Simulation summary

compound, symmetry, case, theory, remark, mean electron mass [m_e]
H4NI, P4/nmm, "sheet, 2 layers", r²SCAN+SOC, -, 0.40
BaSr2CaO4, P4/mmm, -, HSE06, -, 0.52
Ca2La2AlGaS8, Pm, -, r2SCAN, -, 0.58
NiO2, P63mc, "2D sheet, thickness of 3 layers", rVV10, -, 0.85
Ba2Sr2HfTiS8, Amm2, -, r2SCAN, doubtful, 0.28
Ag4Hf2S4TeSe, Cm, -, PBEsol, -, 0.27
Cd2Si2SbPAs2, C2, -, GLLB-SC, -, 0.11
CsBrF6, R-3, -, HSE06, -, 2.85
Zn4STeSe2, Pm, -, HLE17, -, 0.18
ZrSn2PtSe8, C2, "2D sheet, thickness of 2 layers", BEEF-vdW, doubtful, 0.88
Zr2TiS6, C2/m, -, r²SCAN+D3(BJ), doubtful, 0.78
As3Se2SCl3, R3, -, TASK, -, 0.42
BaCaSnP2, Cmc21, -, PBEsol, doubtful, 0.30
Zn3AsPO8, P1, -, PBEsol, -, 0.38
FrTl2Cl3, I4/mmm, -, N12-SX, -, 0.56
Sb2S2Te, R3m, -, r²SCAN+D3(BJ), -, 0.49
Sn3As2S6, P-3, -, r2SCAN, doubtful, 0.39
HfO2, Pbcn, -, HSE06, -, 0.93
Ca6SiGeN6, R3, -, LDA, -, 1.23
CsRbCdNiF6, F-43m, -, LMBJ, not the ground state, 0.63
RbBeCl3, Cmc21, -, r2SCAN, -, 0.46
Sn2InSbTe5, P21, -, HSE06, -, 0.36
BiMoN3, C2/c, -, LDA, doubtful, 0.44
In2Al3P4Sb, R3m, -, PBEsol, -, 0.12
Sn3S5Se, Cm, -, rev-vdW-DF2, doubtful, 0.37
MgCd2Hg2Se5, I-4m2, -, r2SCAN, -, 0.07
Cu4Mg2SiGeSe7S, Pm, -, LDA, -, 0.11
Ca2Sn2TeSeO12, C2, -, PBEsol, -, 0.45
LaCrCl3F3, Fmm2, -, r2SCAN, doubtful, 1.34
Cu2Zn3HgB2Se8, C2, -, BEEF-vdW, -, 0.10
Bi5SbS3Te6, Cm, "2D sheet, 1 layer thick", r²SCAN+D3(BJ), -, 0.16
Ba4SbTe2Cl, I4/mmm, -, r2SCAN, doubtful, 0.39